Calculated properties

r2SCAN+rVV10 + harmonic transition-state theory on rescaled r2SCAN geometries and vibrations gives F_i diffusion in hexagonal Pd2Si (space group P-62m, no. 189) (along [001], the fastest diffusion direction) (remark: not checked against measurements) a log₁₀ D (D in m²/s) at 100 °C of -25.0, a log₁₀ D (D in m²/s) at 400 °C of -16.7, a log₁₀ D (D in m²/s) at 800 °C of -12.8, an activation energy for diffusion from the Arrhenius slope at 400 °C of 1.38 eV and a base-10 logarithm of the Arrhenius prefactor for diffusion in m²/s at 400 °C of -6.3.